Si(100)-(2×1), with one H on each dimer atom, full inhibitor layer of acetic acid (bound by AcOH + H* → C2H3O2* + H2), 1.18 nm² cell, 6.8 molecules per nm²
functional: r2SCAN+rVV10
remark: this method missed its lab check on layers' densities and losses; this layer may not form
mean reaction energy per molecule: -0.75 eV
reaction energy for re-adsorption of the most weakly bound molecule: -0.79 eV

otherwise H-passivated 4H-SiC(0001) surface with bilayer-high steps, reaction Br* + H* → HBr(g) (recombinative desorption) at an atom of a step's edge and a top atom bonded to it (C-Br and Si-H), 2.62 nm² slab cell
functional: rev-vdW-DF2//r2SCAN+rVV10
remark: r2SCAN+rVV10 missed its lab check on barriers; a spin crossing wasn't calculated; a structure isn't fully relaxed; its electronic state is in doubt
barrier height: 2.20 eV

a-InGaZnO (In:Ga:Zn = 2:1:3), Ga atom (bonded to 5 O at 1.87 to 2.08 Å), melt-quench model no. 1, without defects
functional: LAK on r2SCAN geometries
remark: such values missed their lab check; a learned potential made the glass
⁷¹Ga quadrupole coupling constant (C_Q): -10.8 MHz

a-InGaZnO (In:Ga:Zn = 5:1:6), O atom (of a hydroxyl; neighbours In at 2.16 Å (which has 6 O), Zn at 2.16 Å (5 O), Zn at 2.18 Å (5 O); H at 0.966 Å; 0.97 Å from the defect) at interstitial H (charge +1; as a hydroxyl; nearest metals Zn at 2.6 Å, Zn at 2.6 Å, In at 2.6 Å, Zn at 2.8 Å and Zn at 2.8 Å)
functional: r2SCAN meta-GGA
remark: not checked against measurements; a learned potential made the glass; includes a lasting rearrangement of the glass; without the cell's charged background, about 0.2 eV higher per unit of positive charge; with the core hole its sign may differ
initial-state chemical shift of the O 1s binding energy from its mean in the defect-free film: 0.41 eV
initial-state contribution to the O 1s binding energy shift, referenced to the same atom with no defect present: 0.85 eV

bare TiN(100), reaction [C4H9O3P]H* + MoF6 → [C4H9O3P]MoF5* + HF at a full inhibitor layer of butylphosphonic acid (bound by BuPO3H2 → PC4H10O3* + ½ H2; 5.6 per nm²), 1.78 nm² cell, gas at 10 Pa
functional: transition-state theory on r2SCAN+rVV10
remark: not checked against measurements; from a constrained structure, not a true saddle; its electronic state is in doubt; the adsorbed precursor is ionized, so this holds only at about one per cell; the final products' energy is unknown; with estimated vibrations
log10 of the net rate per site in s⁻¹ at 250 °C, for this reaction in the absence of competing ones: -27.0
log10 of the net rate per site in s⁻¹ at 400 °C, for this reaction in the absence of competing ones: -21.1
log10 of the net rate per site in s⁻¹ at 550 °C, for this reaction in the absence of competing ones: -17.4

MeCN adsorbed on α-cristobalite SiO2(101) with 4.9 single silanols per nm², molecularly adsorbed at 0.61 per nm²
functional: r2SCAN+rVV10
remark: this method missed its lab check
adsorbate binding energy E_b (more negative = stronger binding): -0.70 eV

gas-phase ion-pair dissociation e⁻ + CoHF2 → CoF2⁺ + H⁻ + e⁻
functional: r2SCAN-D4//ωB97X-D3(BJ)
remark: not checked against measurements
thermochemical threshold E_th(0 K): 11.59 eV

clean Ru(0001), reaction TiCl4 → TiCl3* + Cl* at a full inhibitor layer of aniline (bound by aniline → C6H6N* + ½ H2; 1.9 per nm²), less one molecule per cell,, lateral cell area: 1.57 nm²
functional: rev-vdW-DF2//r2SCAN+rVV10
remark: not checked against measurements; from a constrained structure, not a true saddle; other bonds change too
transition-state energy relative to the separated reactants: -2.92 eV
transition-state energy difference between the inhibited and uninhibited surfaces (inhibited − uninhibited, each at its best site): -0.15 eV

clean monoclinic HfO2(-111) slab, Si atom (in C4H12NSi; bonded to N and 2 C, and to O of the surface) of reacted SiMe2(NMe2)2 (split into C4H12NSi (on Hf and O) and C2H6N (on Hf)), θ = 0.76 nm⁻²
functional: r2SCAN+rVV10
remark: other products may be lower
d_Si-N: 1.80 Å
shortest Si–C bond: 1.85 Å
longest Si–C bond length: 1.86 Å
length of the Si-O bond to the substrate: 1.63 Å
Δz above the uppermost heavy atom of the adsorbate-free surface: 1.6 Å

the gas-phase dissociation GaCl(NMe3) → GaCl + NMe3
functional: r2SCAN-D4//ωB97X-D3(BJ)
remark: not checked against measurements
bond dissociation energy at 0 K: 0.61 eV

2H-phase WS2 (P63/mmc) with 6.25% substitution of Cl for S (dopant density 2.3×10²¹ cm⁻³), ordered uncharged dopants in a bulk layered crystal, r2SCAN+rVV10-optimized lattice of the undoped material, spin-orbit effects ignored
functional: r2SCAN on r2SCAN+rVV10 geometries
remark: not checked against measurements
change in VBM energy due to doping, with the host atom cores as reference: -0.071 eV
retained spectral weight at the valence band maximum (VBM): 97 %
Cl contribution to the valence band maximum: 0.5 %
energy shift of the bottom of the conduction band on doping, with the cores of the host atoms lined up: -0.217 eV
retained spectral weight at the conduction band minimum (CBM): 82 %
fraction of the conduction band edge state on chlorine: 4.3 %

loss of one H atom from adsorbed CH3CHCH2 to the Ir(211) surface, leaving CH2CHCH2* and H*
functional: r2SCAN+rVV10//rev-vdW-DF2
remark: not checked against measurements
ΔE of reaction with adsorbates at infinite separation: -0.98 eV

Rh(111) with Co in a quarter of its top layer
functional: DFT (PBEsol)
remark: the program warned about an electronic state; the added element's arrangement is assumed
d-band center of surface-layer Co relative to the Fermi level: -1.38 eV
d-band center of surface-layer Rh relative to the Fermi level: -1.79 eV

bare C54-TiSi2(001), surface Ti atom (bonded to 8 Si, and to Cl and Mo of the adsorbate; 0.1 Å above the adsorbate-free surface's top heavy atom) beside reacted MoO2Cl2 (split into ClMoO2 (on Si and Ti) and Cl (on Ti)), coverage 0.64 per nm²
functional: r2SCAN+rVV10
remark: the thin slab distorts; the surface is metastable, as it has a lower form; other products may be lower
shortest Ti–Si bond: 2.58 Å
longest Ti–Si bond length: 2.86 Å
Ti–Cl(ads) bond length: 2.48 Å
Ti–Mo(ads) bond length: 3.13 Å

θ-Al2O3 (space group C2/m), vacancy of Al next to a vacancy of O, charge -2, spin 1/2, on the Al site with 4 O at a mean 1.77 Å and the O site with 3 Al at a mean 1.83 Å, about Cs symmetry, nucleus: O with 4 Al at 1.80 to 2.06 Å, 1.93 Å from the atom with the most spin, mean of 2 alike
functional: HSE06 hybrid DFT
¹⁷O HFC principal value A_ii (lowest in magnitude): -31.1 MHz
intermediate-magnitude principal value of the ¹⁷O hyperfine tensor: -31.2 MHz
¹⁷O HFC principal value A_ii (greatest in magnitude): -43.8 MHz
core contribution to the ¹⁷O Fermi contact term: 2.70 MHz

carbon (space group Fd-3m), substitutional N solute on the C site at a coherent (111) twin boundary, defect charge 0, associated charge carrier included, high-doping limit
functional: r2SCAN meta-GGA
Bader charge of N at the site nearest the fault plane: -1.01 e
nearest-neighbor distance of N on the site nearest the fault plane: 1.473 Å
nitrogen Bader net charge away from the fault (bulk-like site): -1.01 e
N nearest-neighbour distance far from the fault plane: 1.472 Å
relaxation volume far from the fault: 1.6 Å3

cobalt (space group Fm-3m), bound vacancy–nitrogen pair, ferromagnetic state, 5-fold Co-coordinated N, including the cost of creating the vacancy, NH3 as N source and H2 as by-product
functional: RPBE
remark: not checked against measurements
heat of solution without zero-point correction: 2.82 eV
solution energy E_sol including zero-point energy: 2.41 eV

PSG with a 1:8 P:Si atomic ratio (modeled as Si32P4O74), one CO molecule, energetically preferred site in one glass model, centered 3.19 Å from the nearest atom of the unperturbed network, closest approach C–O at 3.13 Å, guest at rest
functional: r2SCAN+rVV10
remark: the glass is a bond-switching model
highest harmonic frequency of the guest (host atoms fixed): 2180 cm^-1
rigid-host harmonic frequency ω of guest mode 2 (in descending order of frequency): 120 cm^-1
guest harm. vib. freq. (3rd highest, glass fixed): 110 cm^-1
4th highest guest harmonic frequency in the frozen-host approximation: 70 cm^-1
5th highest guest harmonic frequency in the frozen-host approximation: 60 cm^-1
6th highest guest harmonic frequency in the frozen-host approximation: 30 cm^-1

HCO* dissociation to CO* + H* on the CoAl(110) surface exposing both Al and Co
functional: RPBE//rev-vdW-DF2
remark: the saddle is mainly another motion than the bond's breaking
E_TS − E_IS, with the adsorbed reactant as initial state: 0.56 eV

an interstitial O2 molecule in amorphous In-Ga-Zn oxide (In:Ga:Zn = 2:3:1), charge -2, as a peroxide ion, with O bonded to Ga at 1.95 Å, and O bonded to Ga at 2.11 Å, In at 2.16 Å, In at 2.29 Å
functional: r2SCAN meta-GGA
remark: a learned potential made the glass
interatomic distance in the O–O bond: 1.475 Å
highest harmonic vibrational frequency of the defect atoms (host fixed): 878 cm^-1
mean Bader charge on those oxygen atoms: -0.72 e

reactant complex of the gas-phase ligand exchange Pt(CH3)3Cp + BH3 → PtH(CH3)2Cp + BH2CH3, 2S+1 = 1
functional: ωB97M-V//ωB97X-D3(BJ)
remark: not checked against measurements
relative enthalpy at 298 K (vs. separated reactants): -44.5 kJ/mol

pseudomorphic Pt/Ir(110)
functional: DFT (PBEsol)
remark: the same calculation in r2SCAN+rVV10 missed its lab check on wetting
ΔE_f (ML 1) per atom vs. unstrained bulk metal, negative for wetting: -0.55 eV
energy cost per atom of growing monolayer 2 from strain-free bulk metal: -0.11 eV
energy cost per atom of growing monolayer 3 from strain-free bulk metal: 0.10 eV
first-monolayer wetting energy per unit area relative to the bulk metal (negative = wetting): -0.85 J m-2
E_buried − E_overlayer per film atom, for the first monolayer under the top substrate layer: 0.77 eV

perovskite-phase LaGaO3, Pnma, stress-free, axes a_pc ≤ b_pc ≤ c_pc
functional: DFT (PBEsol)
remark: not checked against measurements
average cation–anion–cation bond angle between linked octahedra: 156.8 deg

zirconium nitride (space group Fm-3m), Pt_Zr center
functional: PBEsol on r2SCAN geometries
remark: not checked against measurements
defect formation energy of dissolved Pt, chemical potentials fixed by bulk Pt and bulk Zr: 5.76 eV

amorphous InGaZnO4 of low density (5.53 g/cm³), 24 Zn atoms, defect-free, quenched sample 5
functional: r2SCAN meta-GGA
remark: not checked against measurements; a learned potential made the glass
initial-state ΔBE(Zn 1s), avg. of the 16 atoms bonded to 4 O vs. avg. of all Zn: 0.02 eV
initial-state ΔBE(Zn 1s), avg. of the 6 atoms bonded to 5 O vs. avg. of all Zn: -0.12 eV

gas-phase electron-impact dissociative ionization (CF3CO)2O + e⁻ → CF3⁺ + CF3C(O)OCO + 2e⁻, parent molecule: trifluoroacetic anhydride
functional: ωB97M-V//ωB97X-D3(BJ)
thermochemical threshold E_th(0 K): 12.75 eV

SiI3CH3(a) → SiI2CH3(a) + I(a) on the Si-terminated (112) face of the tetragonal polymorph of WSi2
functional: rev-vdW-DF2
Si-I bond length in the transition state (breaking bond): 2.78 Å
magnitude of the imaginary frequency at the transition state in the rigid-slab approximation: 70 cm^-1
Q_ads^TS (Bader, net): -0.31 e
ZPE correction to E_a,fwd: -0.04 eV

H at an interstitial site in amorphous In-Ga-Zn oxide (In:Ga:Zn = 3:1:1 at. ratio), +1 charge state, OH with O bonded to Ga×2 (1.87/1.88 Å), d(H···O) = 1.69 Å to the next O
functional: r2SCAN meta-GGA
remark: a learned potential made the glass; this method's wavenumbers just missed their lab check
harmonic ν(O-H): 3072 cm^-1
d(O–H): 0.998 Å
H Bader charge: 0.65 e

HfSiO4 with an amorphous structure, one H2 molecule, lowest-energy site in one cell, centered 2.56 Å from the nearest atom of the pristine glass, shortest contact H–O 2.45 Å
functional: r2SCAN on r2SCAN+rVV10 geometries
remark: not checked against measurements; a learned potential made the glass
binding energy of the dissolved species in the host (free gas as zero, negative if bound): -0.17 eV

RhF(OH) + F channel of gas-phase RhF2(OH) dissociation
functional: PBE0-D3(BJ)//ωB97X-D3(BJ)
remark: not checked against measurements
bond dissociation energy at 0 K: 2.96 eV

wurtzite zinc oxide, As_O center, charge 0, spin 1/2, about Cs symmetry, nucleus: As with 4 Zn at 2.33 to 2.35 Å, part of the defect and with the most spin
functional: HSE06 hybrid DFT
arsenic-75 quadrupolar coupling constant C_Q: 267 MHz
electric field gradient asymmetry parameter: 0.04
spin density integrated over the atom's Voronoi cell: 0.533 electrons
s-orbital spin population in the atom's PAW sphere: 0.002 electrons
N_p↑ − N_p↓ in the atom's PAW sphere: 0.310 electrons
integrated d spin density inside the atomic PAW sphere: 0.002 electrons

H on N's site in free-standing monolayer h-BN
functional: r2SCAN+rVV10
remark: the conduction band edge is a weakly bound state; such values missed their lab check
charge-state transition level (2+/1+) under the CBM: 6.23 eV
donor ionization energy (1+/0): 5.39 eV
charge-state transition level (0/1−) under the CBM: 0.35 eV